First-principles data

We ran HSE06 on Be2NI [P-421m] and found that its calculated Eg^dir is 2.02 eV. We ran r2SCAN+D4 on P5Br3O9 [R3m, rhombohedral] and found that its volume is 21 Å^3/atom. When KSi2BO6 [R3, rhombohedral] is calculated with HSE06, the calculated Eg^dir is 6.54 eV. We ran r2SCAN+U on Cr2Al3Na5O10 [P-1, triclinic] and found that its heat of formation is -2.6 eV per atom. We ran r2SCAN+rVV10 with independent particles and HSE06's gap, where absorption reaches 1 per μm on SrBaS4 [C2, monoclinic] (gap: HSE06, wavelength: 589, thickness: 500) (remark: by direct transitions alone, 0.35 eV above the indirect gap) and found that its absorption onset (α = 1 μm⁻¹) is 2.94 eV. We ran a test of r2SCAN+U's magnetic order (no splitting calculated) on V2CoO5 [C2/c, monoclinic] and found that its HSE06-calculated average altermagnetic (AM) splitting of opposite-spin bands is 0.000 eV. We ran r2SCAN+U on CoVO3F [Pc] and found that its heat of formation is -2.2 eV per atom. When Sr2Cs3Br2Cl5 [I4/mmm, tetragonal] is calculated with r2SCAN0, the magnetization M is 0.0 μB/atom. When TaCsTe3 [P6_3/mmc, hexagonal] is calculated with r2SCAN, the density is 6.19 g/cc, the energy relative to the most stable decomposition products is -67 meV per atom, the cohesive energy is 3.84 eV per atom and the density of states at the Fermi energy is 0.348 per eV per atom. When Ni4RbAs2 [R-3m, rhombohedral] is calculated with r2SCAN, the heat of formation is -0.3 eV per atom. When KRbO [F-43m, cubic] is calculated with diffusion Monte Carlo on cohesion (with LDA's fixed nodes, against r2SCAN), the diffusion Monte Carlo correction to the cohesive energy is 0.03 eV per atom. When Pd2Ba3O4Br2 [I4/mmm, tetragonal] is calculated with rev-vdW-DF2, the magnetization M is 0.0 μB/atom. When Cs4Au2CNCl [R3m, rhombohedral] is calculated with HSE06, the calculated band gap Eg is 3.9 eV. We ran r2SCAN on Cu3DyS3 [R-3, rhombohedral] and found that its heat of formation is -1.0 eV per atom. We ran HSEsol on CsKAu2Cl6 [Cm] and found that its calculated band gap Eg is 2.1 eV. When NaAu2Al [P63/mmc] is calculated with the learned potential PET-MAD, at its own relaxed structure and not DFT's, the equilibrium volume V0 from a machine-learned potential is 19.55 Å^3/atom, the formation energy calculated with a machine-learned force field (MLFF) is -0.349 eV per atom and the energy above competing phases from a machine-learned potential is 48 meV per atom. When Ni6Ta3C2 [I4/mmm, tetragonal] is calculated with r2SCAN, the magnetization M is 0.0 μB/atom. We ran r2SCAN on SnCs [P4_2/nmc, tetragonal] and found that its heat of formation is -0.3 eV per atom. When Yb5Si3C [P63/mcm] is calculated with r2SCAN, the density is 8.27 g/cc, the energy relative to the most stable decomposition products is 138 meV per atom, the cohesive energy is 4.01 eV per atom and the density of states at the Fermi energy is 1.34 per eV per atom. We ran r2SCAN+rVV10 on Be3HCl5 [C2/m, monoclinic] and found that its density is 1.83 g/cc, its energy relative to the most stable decomposition products is 32 meV per atom and its cohesive energy is 3.69 eV per atom. When Cr2RbNS2 [P4/mmm, tetragonal] is calculated with r2SCAN, the maximum local magnetic moment is 2.15 μ_B, the magnetization is 0.00 T, the unsigned degree of spin polarisation at EF is 0.0 % and the energy gain of the FM state over the most stable alternative spin configuration is -13.2 meV per magnetic atom. We ran r2SCAN on Li5GeN3 [C2/m, monoclinic] and found that its r2SCAN high-frequency relative permittivity is 4.35. We ran HSE06 on Hg2As3I [C2/c, monoclinic] and found that its calculated Eg^dir is 1.47 eV. We ran r2SCAN on Cu2BaAs2 [I4/mmm, tetragonal] and found that its heat of formation is -0.6 eV per atom. When K2P3 [Fmmm, orthorhombic] is calculated with HSEsol, the magnetization M is 0.0 μB/atom. We ran HSE06 on MnLi2KF6 [P-3, trigonal] and found that its Heyd–Scuseria–Ernzerhof (HSE06) energy gap Eg is 1.79 eV. When Fe4Bi3YO12 [Pm, monoclinic] is calculated with r2SCAN+U, the heat of formation is -1.9 eV per atom. We ran HSE06 on TiCu4O4 [Immm, orthorhombic] and found that its calculated Eg^dir is 1.76 eV and its density is 5.54 g/cc. We ran HSE06 on PtTl2Cl4 [P4/mmm, tetragonal] and found that its calculated Eg^dir is 3.32 eV. We ran r2SCAN on LaAs5 [P2_1/m, monoclinic] and found that its volume is 24 Å^3/atom. When calcite-type CrBO3 is calculated with HSE06, the calculated band gap Eg is 4.5 eV. We ran r2SCAN+rVV10 on Au2Cs3Cl [Cmcm, orthorhombic] and found that its magnetization M is 0.0 μB/atom.